{"compound": "Sc4AgNi2Cd", "space_group": "R-3m, No. 166", "system": "at the lattice parameters of Sc4AgNi2Zn", "method": "PET-OMat-S (machine-learned potential)", "elastic constant C44 [GPa]": 21.71, "Poisson's ratio (Hill average)": 0.388, "longitudinal speed of sound in a polycrystal [km/s]": 4.755, "transverse speed of sound in a polycrystal [km/s]": 2.032, "elastic Debye temperature [K]": 262.6}